Computed values

HSE06 hybrid DFT gives Ga₄AlN₄As [#119] a K_0 of 159 GPa.
DFT (PBEsol) predicts that La₃SnP₄ [#221] has a K_0 of 74 GPa.
PET-OMAD-S (machine-learned potential) gives GaB₃N₃As [#156] a K_0 of 216 GPa.
SevenNet-0 (machine-learned potential) predicts that Sc4C2SbTe [P-6m2] has a K_0 of 81 GPa.
MACE-MPA-0 (machine-learned potential) predicts that Ag₂TlGaO₄ [#164] has a K_0 of 104 GPa.
SevenNet-l3i5 (machine-learned potential) predicts that VNbCN [I41md] has a K_0 of 279 GPa.
SevenNet-0 (machine-learned potential) gives Zr2Zn3In [Pmm2] a K_0 of 95 GPa.
HSE06 hybrid DFT gives Ca₂Na₂SeTeF₂ [#99] a K_0 of 44 GPa.